{"compound": "gas-phase reaction AsMe2(NCO) → AsMe2 + NCO", "method": "ωB97M-V//PBE0-D3(BJ)", "remark": "not checked against measurements", "bond dissociation enthalpy at 298 K [kJ/mol]": 337.2, "reaction Gibbs free energy at 298 K and 1 bar [kJ/mol]": 289, "reaction Gibbs free energy at 500 K and 1 bar [kJ/mol]": 255, "reaction Gibbs free energy at 700 K and 1 bar [kJ/mol]": 221}
{"compound": "gas-phase reaction TiCl3(NEt2) → TiCl2(NEt2) + Cl", "method": "CCSD(T)//PBE0-D3(BJ)", "bond dissociation enthalpy at 298 K [kJ/mol]": 410.5}
{"compound": "gas-phase reaction AlHI2 → AlHI + I", "method": "PBE0-D3(BJ)", "remark": "not checked against measurements", "bond dissociation enthalpy at 298 K [kJ/mol]": 328.9, "entropy change of the reaction at 298 K and 1 bar [J/(mol K)]": 133}
{"compound": "gas-phase reaction V(NMe2)4 → V(NMe2)3 + NMe2", "method": "r2SCAN-D4//PBE0-D3(BJ)", "remark": "not checked against measurements", "bond dissociation enthalpy at 298 K [kJ/mol]": 295.8}
{"compound": "gas-phase reaction LaCl2(NiPr2) → LaCl2 + NiPr2", "method": "ωB97M(2)//PBE0-D3(BJ)", "remark": "not checked against measurements", "bond dissociation enthalpy at 298 K [kJ/mol]": 375.4}
{"compound": "gas-phase reaction BH2(OH) → BH(OH) + H", "method": "CCSD(T)//PBE0-D3(BJ)", "remark": "not checked against measurements", "bond dissociation enthalpy at 298 K [kJ/mol]": 434.9}
{"compound": "gas-phase reaction InCl2(OtBu) → InCl(OtBu) + Cl", "method": "CCSD(T)//PBE0-D3(BJ)", "remark": "not checked against measurements", "bond dissociation enthalpy at 298 K [kJ/mol]": 360.3}
{"compound": "gas-phase reaction SiH3Br → SiH2Br + H", "method": "ωB97M(2)//PBE0-D3(BJ)", "bond dissociation enthalpy at 298 K [kJ/mol]": 382.8}
{"compound": "gas-phase reaction BMe2Cl → BMeCl + Me", "method": "PBE0-D3(BJ)", "remark": "not checked against measurements", "bond dissociation enthalpy at 298 K [kJ/mol]": 427.8, "entropy change of the reaction at 298 K and 1 bar [J/(mol K)]": 171}
{"compound": "gas-phase reaction SnH3(NMe2) → SnH3 + NMe2", "method": "CCSD(T)//PBE0-D3(BJ)", "remark": "not checked against measurements", "bond dissociation enthalpy at 298 K [kJ/mol]": 256.8}
{"compound": "the gas-phase reaction AlH3(NH3) → AlH3 + NH3", "method": "ωB97M-V//PBE0-D3(BJ)", "remark": "this method missed its lab check", "bond dissociation enthalpy at 298 K [kJ/mol]": 112.7, "reaction Gibbs free energy at 298 K and 1 bar [kJ/mol]": 74, "reaction Gibbs free energy at 500 K and 1 bar [kJ/mol]": 48, "reaction Gibbs free energy at 700 K and 1 bar [kJ/mol]": 22}
{"compound": "gas-phase reaction Hf(SiH3)4 → Hf(SiH3)3 + SiH3", "method": "ωB97M(2)//PBE0-D3(BJ)", "remark": "not checked against measurements", "bond dissociation enthalpy at 298 K [kJ/mol]": 250.8}
{"compound": "gas-phase reaction Si2H6 → SiH2(SiH3) + H", "method": "CCSD(T)//PBE0-D3(BJ)", "bond dissociation enthalpy at 298 K [kJ/mol]": 371.6}
{"compound": "gas-phase reaction SiPhF3 → SiF3 + Ph", "method": "ωB97M-V//PBE0-D3(BJ)", "remark": "not checked against measurements", "bond dissociation enthalpy at 298 K [kJ/mol]": 466.2, "reaction Gibbs free energy at 298 K and 1 bar [kJ/mol]": 414, "reaction Gibbs free energy at 500 K and 1 bar [kJ/mol]": 378, "reaction Gibbs free energy at 700 K and 1 bar [kJ/mol]": 342}
{"compound": "gas-phase reaction AlCl(OiPr)2 → Al(OiPr)2 + Cl", "method": "r2SCAN-D4//PBE0-D3(BJ)", "remark": "not checked against measurements", "bond dissociation enthalpy at 298 K [kJ/mol]": 491.0}
{"compound": "gas-phase reaction GaH2(NH2) → GaH2 + NH2", "method": "ωB97M(2)//PBE0-D3(BJ)", "remark": "not checked against measurements", "bond dissociation enthalpy at 298 K [kJ/mol]": 400.1}
{"compound": "gas-phase reaction AlH2(CF3) → AlH(CF3) + H", "method": "CCSD(T)//PBE0-D3(BJ)", "remark": "not checked against measurements", "bond dissociation enthalpy at 298 K [kJ/mol]": 354.9}
{"compound": "the gas-phase reaction CuBr → Cu + Br", "method": "r2SCAN-D4//PBE0-D3(BJ)", "bond dissociation enthalpy at 298 K [kJ/mol]": 327.4}
{"compound": "the gas-phase reaction Zr(SiMe3)(OMe)3 → Zr(OMe)3 + SiMe3", "method": "PBE0-D3(BJ)", "remark": "not checked against measurements", "bond dissociation enthalpy at 298 K [kJ/mol]": 234.6, "entropy change of the reaction at 298 K and 1 bar [J/(mol K)]": 169}
{"compound": "the gas-phase reaction Hf(MeCp)(OH)3 → Hf(MeCp)(OH)2 + OH", "method": "ωB97M(2)//PBE0-D3(BJ)", "remark": "not checked against measurements", "bond dissociation enthalpy at 298 K [kJ/mol]": 518.0}
{"compound": "gas-phase reaction W(NEt2)6 → W(NEt2)5 + NEt2", "method": "ωB97M(2)//PBE0-D3(BJ)", "remark": "not checked against measurements", "bond dissociation enthalpy at 298 K [kJ/mol]": 201.7}
{"compound": "gas-phase reaction Sc(NHMe)3 → Sc(NHMe)2 + NHMe", "method": "CCSD(T)//PBE0-D3(BJ)", "remark": "not checked against measurements", "bond dissociation enthalpy at 298 K [kJ/mol]": 396.7}
{"compound": "gas-phase reaction Ge(NMe2)3(OiPr) → Ge(NMe2)2(OiPr) + NMe2", "method": "CCSD(T)//PBE0-D3(BJ)", "remark": "not checked against measurements", "bond dissociation enthalpy at 298 K [kJ/mol]": 323.5}
{"compound": "gas-phase reaction Ti(NMe2)3(acac) → Ti(NMe2)3 + acac", "system": "acac: acetylacetonato", "method": "ωB97M(2)//PBE0-D3(BJ)", "remark": "not checked against measurements", "bond dissociation enthalpy at 298 K [kJ/mol]": 446.2}
{"compound": "gas-phase reaction Zr(SiMe3)(NMe2)3 → Zr(NMe2)3 + SiMe3", "method": "PBE0-D3(BJ)", "remark": "not checked against measurements", "bond dissociation enthalpy at 298 K [kJ/mol]": 255.0, "entropy change of the reaction at 298 K and 1 bar [J/(mol K)]": 187}
{"compound": "the gas-phase reaction Zr(NH2)(OMe)3 → Zr(OMe)3 + NH2", "method": "PBE0-D3(BJ)", "remark": "not checked against measurements", "bond dissociation enthalpy at 298 K [kJ/mol]": 393.6, "entropy change of the reaction at 298 K and 1 bar [J/(mol K)]": 159}
{"compound": "gas-phase reaction Te(NHMe)2 → Te(NHMe) + NHMe", "method": "PBE0-D3(BJ)", "remark": "not checked against measurements", "bond dissociation enthalpy at 298 K [kJ/mol]": 193.7, "entropy change of the reaction at 298 K and 1 bar [J/(mol K)]": 183}
{"compound": "gas-phase reaction HfF(NMe2)3 → HfF(NMe2)2 + NMe2", "method": "PBE0-D3(BJ)", "remark": "not checked against measurements", "bond dissociation enthalpy at 298 K [kJ/mol]": 371.9, "entropy change of the reaction at 298 K and 1 bar [J/(mol K)]": 192}
{"compound": "the gas-phase reaction Ge(SiMe3)4 → Ge(SiMe3)3 + SiMe3", "method": "r2SCAN-D4//PBE0-D3(BJ)", "bond dissociation enthalpy at 298 K [kJ/mol]": 287.2}
{"compound": "gas-phase reaction BMe2(NEtMe) → BMe(NEtMe) + Me", "method": "r2SCAN-D4//PBE0-D3(BJ)", "remark": "not checked against measurements", "bond dissociation enthalpy at 298 K [kJ/mol]": 391.0}
{"compound": "gas-phase reaction ZrCp2Br2 → ZrCp2Br + Br", "method": "ωB97M(2)//PBE0-D3(BJ)", "remark": "not checked against measurements", "bond dissociation enthalpy at 298 K [kJ/mol]": 364.6}
{"compound": "gas-phase reaction Mo(cod)(CO)4 → Mo(CO)4 + cod", "system": "cod: 1,5-cyclooctadiene", "method": "ωB97M-V//PBE0-D3(BJ)", "remark": "not checked against measurements", "bond dissociation enthalpy at 298 K [kJ/mol]": 229.9, "reaction Gibbs free energy at 298 K and 1 bar [kJ/mol]": 168, "reaction Gibbs free energy at 500 K and 1 bar [kJ/mol]": 124, "reaction Gibbs free energy at 700 K and 1 bar [kJ/mol]": 82}